Calculations on a (10-10)-oriented surface of tantalum arsenide (space group P63/mmc) (11.6 Å film) with r2SCAN+SOC yield a work function of 4.44 eV.